Calculated properties

formula, symmetry, method, remark, alloy formation enthalpy from the P4mm parent compounds Pb2TiSnO6 and Pb2HfSnO6 [meV per atom]
ordered Pb2Hf0.5Ti0.5SnO6, I4mm, PBEsol+U, doubtful: it includes the strain energy of another functional's geometry, 0.132